- AgPb2Zn2GaW2O12 (Ibca): r²SCAN+U bulk modulus K 121 GPa
- Mo2ZnGa7 (R-3m): r2SCAN bulk modulus K 92 GPa
- CsRb4Li4Mg6H7F14 (Cmmm): r²SCAN+rVV10 bulk modulus K 61 GPa
- SrV2O6 (C2/m): r2SCAN bulk modulus K 47 GPa
- W2Tc5Ge2 (Cmcm): r2SCAN bulk modulus K 273 GPa
- HfBeSi (P-6m2): r²SCAN+rVV10 bulk modulus K 154 GPa
- TiTaCNBr2 (Pmm2): r2SCAN bulk modulus K 38 GPa
- TeS2O8 (C2): r²SCAN+rVV10 bulk modulus K 27 GPa